AuBaNaTe₂ (space group P2/c, #13) was studied in r2SCAN, where its crystal density equals 5.629 g cm⁻³, its average nearest-neighbor distance equals 2.887 Å, its length of lattice vector a equals 7.917 Å, its lattice parameter b equals 5.312 Å, its c lattice constant equals 8.912 Å and its conventional-cell β equals 105.4 deg.

CdMg₇O₈ (space group Pmmm, #47) (lattice parameters set to Mg₇ZnO₈ values) was studied in HSE06+BSE, where its binding energy E_bind of the lowest momentum-direct exciton equals 0.950 eV and its n at 589 nm including e–h interaction equals 1.801.

BaHfS₄Sr (space group P2₁/m, #11) was studied in MACE-MPA-0 (machine-learned potential), where its V/N equals 30.1 Å^3/atom.

Within PBEsol, Mg3ZnO4 (space group Pmmm) (at 16 GPa) (remark: without LO-TO splitting) is found to have a highest optical phonon frequency at Γ of 616 cm^-1.

In₂P₅Sc₃ (space group C2/m, #12) was studied in HSE06 (remark: doubtful: it includes the strain energy of another functional's geometry), where its enthalpy of formation equals -0.94 eV/atom.

Within PBEsol, Lu2BiAsO8 (space group C2) (+1.2% biaxial strain in the (001) plane) (remark: doubtful: the cells may differ in a second way, such as a distortion that only some of them made, so their differences needn't come from the stated change; without LO-TO splitting) is found to have a highest optical phonon frequency at Γ of 751 cm^-1.

Within r2SCAN, AlIn₃Mg₂O₈ (space group R3̄m, #166) is found to have a lowest optical phonon frequency at Γ (imaginary shown as negative) of 88.96 cm^-1, a direction-averaged lattice contribution to the thermal conductivity at 300 K of 16.76 W m-1 K-1, a lattice thermal conductivity perpendicular to the c axis at 300 K of 16.78 W m-1 K-1, a c-axis phonon thermal conductivity κ_ph at T = 300 K of 16.70 W m-1 K-1 and a Tr(κ_L)/3 at 300 K with zero isotopic mass variance of 16.82 W m-1 K-1.

BiS₄Sb₃Se₂ (space group Cm, #8) was studied in r²SCAN+rVV10, where its calculated E_gap equals 0.57 eV.

RbCuTe (space group P63/mmc) was studied in PET-OMat-S+D3(BJ) (machine-learned potential), where its bulk modulus equals 32 GPa.

Li2CaCd2Te4 (space group C2/m) was studied in MACE-MPA-0 (machine-learned potential), where its V/N equals 32.1 Å^3/atom.

PbSc (space group Cmcm, #63) was studied in HISS, where its calculated E_gap equals 0.00 eV.

Ba2Ca4HfO8 (space group I4/mmm) was studied in PBEsol (remark: doubtful: the cell and its end members may not have kept one structure), where its mixing energy relative to Ba₆HfO₈ and Ca₆HfO₈ in the Fm3̄m structure equals 137.0 meV atom⁻¹.